Simulation summary

- chalcopyrite cadmium silicon phosphide, -2.4% axial strain along [110] at fixed cross-section: mTASK orientationally averaged effective hole mass (harmonic average) 0.360 m₀; vs experiment: unstrained CdSiP2 (chalcopyrite, I-42d): hole mass = 0.7 m_e
- CsTlMnCl4Br2 in I-4m2: DFT-PBEsol (remark: doubtful) orientationally averaged effective hole mass (harmonic average) 1.239 m₀
- γ-magnesium hydride, +1.6% axial strain along [010] at fixed cross-section: DFT-PBEsol orientationally averaged effective hole mass (harmonic average) 1.102 m₀, ΔE vs. the undeformed cell 0.550 meV per atom, uniaxial tensile stress (negative in compression) 1.326 GPa
- Bi2Si3O9 in P63/m, hexagonal: DFT-PBEsol orientationally averaged effective hole mass (harmonic average) 1.951 m₀
- ordered Hf0.6Zr0.4O2 in R-3m, rhombohedral: DFT-r2SCAN orientationally averaged effective hole mass (harmonic average) 0.713 m₀
- BN in P-6m2, +1% uniaxial strain along [1-100]: r2SCAN+rVV10 (remark: doubtful) orientationally averaged effective hole mass (harmonic average) 1.351 m₀
- ordered Ba2AlGeAs0.5P0.5 in Pm, monoclinic: mTASK orientationally averaged effective hole mass (harmonic average) 0.311 m₀
- TiWO5 in C2/c, monoclinic: DFT (LDA) orientationally averaged effective hole mass (harmonic average) 2.413 m₀
- ordered AgAlS0.5Te1.5 in Pc, monoclinic, P1-type order, 42% pairs of dissimilar atoms: DFT (LDA) orientationally averaged effective hole mass (harmonic average) 0.293 m₀
- PbCd3SeTe3 in Pmm2, orthorhombic, +0.5% equibiaxial strain in (001): WC (remark: doubtful) orientationally averaged effective hole mass (harmonic average) 0.843 m₀
- C11H17NO3 in P1, triclinic: HISS (remark: doubtful) orientationally averaged effective hole mass (harmonic average) 7.566 m₀
- C4H10NO5Re in Pca21, orthorhombic, under an applied pressure of 1 GPa: HSEsol+SOC (remark: doubtful) orientationally averaged effective hole mass (harmonic average) 7.238 m₀
- FeC4N6 in P42/mnm: DFT (LDA) orientationally averaged effective hole mass (harmonic average) 1.221 m₀
- ordered GeSe0.5Te0.5 in Pmn21, orthorhombic, +2.4% (010) biaxial strain, out-of-plane dimension fixed: DFT (LDA) orientationally averaged effective hole mass (harmonic average) 0.358 m₀
- HfTiPtS6 in P3m1, trigonal: DFT-r2SCAN orientationally averaged effective hole mass (harmonic average) 1.012 m₀
- RbYIn2Br6 in R3, rhombohedral: HLE17 orientationally averaged effective hole mass (harmonic average) 1.611 m₀